{"formula": "CaMg₃Sc₂Ag₆", "sg": "I4mm", "xc": "PET-OMAD-S (machine-learned potential)", "transverse speed of sound in a polycrystal [km/s]": 1.886, "elastic Debye temperature [K]": 234.9}